PBE+D3(BJ) gives Mg substituting for Sb (site 2 of 3) in BiSb3Se2Te4 (R3m) (11.1% Mg) a calculated largest spacing between adjacent energy levels near the Fermi level of 0.381 eV and a calculated HOMO-LUMO energy gap ΔEHL of 0.000 eV.

HSE06 predicts that a neutral germanium antisite on the silicon site (GeSi) (next to 1 Ge and 3 Si) in ordered Ge0.25Si0.75 (#156) (under -1.5% of biaxial strain in the (0001) plane, 36-atom cell) has a calculated largest spacing between adjacent energy levels near the Fermi level of 0.976 eV and a calculated HOMO-LUMO energy gap ΔEHL of 0.976 eV.